{"compound": "TiFe6Ga", "space_group": "P4/mmm", "method": "r2SCAN", "number of electrons in occupied 3d states per Ti atom": 3.0, "centroid of the occupied Ti 3d PDOS (E_F = 0) [eV]": -2.36, "number of electrons in occupied 3d states per Fe atom": 6.8, "centroid of the occupied Fe 3d PDOS (E_F = 0) [eV]": -2.68, "number of electrons in occupied 4s states per Ga atom": 1.3, "centroid of the occupied Ga 4s PDOS (E_F = 0) [eV]": -7.70}
{"compound": "Au2Pb", "space_group": "Fd-3m", "method": "r2SCAN", "average Bader volume per Au atom [Å3]": 20.7, "average Bader volume per Pb atom [Å3]": 23.6}